We ran PBE+D3(BJ) on GaNaSSe (space group R3m) and found that its softest optical mode frequency at q = 0 (negative if unstable) is -33.59 cm-1.

When Pt3Th (space group Pm-3m) is calculated with r2SCAN, the softest optical mode frequency at q = 0 (negative if unstable) is 91.20 cm-1.

When Si2CGe (space group P-4m2) (ε_biax = -2% in the (001) plane) is calculated with PET-OMAD-S (machine-learned potential), the softest optical mode frequency at q = 0 (negative if unstable) is 150.6 cm-1.

We ran PBE+D3(BJ) on ordered Sn0.5Ge0.25Si0.25 (space group P-4m2) (ε_biax = +1% in the (001) plane) and found that its softest optical mode frequency at q = 0 (negative if unstable) is 53.64 cm-1.

When delta-TiN (ε_biax = -0.75% in the (001) plane) is calculated with GFN1-xTB (tight binding), the softest optical mode frequency at q = 0 (negative if unstable) is 269.0 cm-1.

When ordered Nb0.5Ta0.5N (space group P-3m1) (at the lattice parameters of HfTaN2) is calculated with PBE, the softest optical mode frequency at q = 0 (negative if unstable) is 155.1 cm-1.

When AuLiAl4 (space group Cccm) is calculated with PET-OMat-S (machine-learned potential), the softest optical mode frequency at q = 0 (negative if unstable) is -75.11 cm-1.

We ran SevenNet-l3i5 (machine-learned potential) on Cd2SeTe (space group P3m1) and found that its softest optical mode frequency at q = 0 (negative if unstable) is 30.28 cm-1.

We ran PET-MAD-S 1.6+D3(BJ) (machine-learned potential) on InTe (space group P63/mmc) (-3.6% biaxial strain in the (0001) plane, other dimensions held) and found that its softest optical mode frequency at q = 0 (negative if unstable) is 18.70 cm-1.

When AlGaInSb3 (space group Imm2) ((100)-plane biaxial strain: +2%, cell clamped out of plane) is calculated with PBEsol, the softest optical mode frequency at q = 0 (negative if unstable) is 44.62 cm-1.

We ran MACE-MPA-0 (machine-learned potential) on Nb2SrBaO6 (space group R-3m) (at the lattice parameters of BaSrTi2O6) and found that its softest optical mode frequency at q = 0 (negative if unstable) is -107.4 cm-1.

When ZnAu2O4 (space group I41/amd) is calculated with MACE-MPA-0 (machine-learned potential), the softest optical mode frequency at q = 0 (negative if unstable) is 50.93 cm-1.

We ran PBE on CdCaF4 (space group P4/mmm) (ε_biax = -0.8% in the (100) plane) (remark: doubtful) and found that its softest optical mode frequency at q = 0 (negative if unstable) is 83.87 cm-1.

When anatase TiO2 (space group I41/amd) (ε_biax = +2% in the (001) plane) is calculated with PBEsol+D3(BJ), the softest optical mode frequency at q = 0 (negative if unstable) is 105.3 cm-1, the orientationally averaged electronic relative permittivity εr,∞ is 6.727, the directionally averaged long-wavelength refractive index is 2.594 and the birefringence n∥ − n⊥ relative to the optic axis is -0.099. Experiment gives unstrained TiO2 (anatase, I41/amd) an electronic permittivity of 6.25 (at 600 nm), a refractive index of 2.6 (at 589 nm, natural mineral) and a size of the birefringence of 0.073 (at 589 nm).

When AlMoTiC (space group P-6m2) is calculated with PET-OMAD-S (machine-learned potential), the softest optical mode frequency at q = 0 (negative if unstable) is 86.09 cm-1.

We ran PBE on ZnHg2Te3 (space group C2) (uniaxially strained by +1% along [100]) and found that its softest optical mode frequency at q = 0 (negative if unstable) is 22.51 cm-1.

When NaCsSeO4 (space group P-3m1) is calculated with MACE-MPA-0+D3(BJ) (machine-learned potential), the softest optical mode frequency at q = 0 (negative if unstable) is -57.97 cm-1.

When ZrSiC2 (space group P63mc) is calculated with PET-OMAD-S (machine-learned potential), the softest optical mode frequency at q = 0 (negative if unstable) is 59.89 cm-1.

We ran LDA on Pd2ScHg (space group Fm-3m) (on the lattice of Pd2AuHg) and found that its softest optical mode frequency at q = 0 (negative if unstable) is 122.9 cm-1.

When CuPt-ordered In0.5Ga0.5Sb (space group R3m) (ε_biax = -1.6% in the (0001) plane) is calculated with PBE+D3(BJ), the softest optical mode frequency at q = 0 (negative if unstable) is 57.11 cm-1.

When InGaNAs (space group Pmm2) is calculated with PBEsol, the softest optical mode frequency at q = 0 (negative if unstable) is 77.65 cm-1.

We ran PBEsol on Al4P2AsSb (space group Pmm2) (uniaxially strained by +1.5% along [001]) and found that its softest optical mode frequency at q = 0 (negative if unstable) is 66.36 cm-1.

When Hf3SSe5 (space group P3m1) is calculated with PBE+D3(BJ), the softest optical mode frequency at q = 0 (negative if unstable) is 20.24 cm-1.

We ran PBEsol on a free-standing 2D crystal of PtZrS2Se2 (isotropic in-plane strain of +1.5%) and found that its softest optical mode frequency at q = 0 (negative if unstable) is 71.84 cm-1.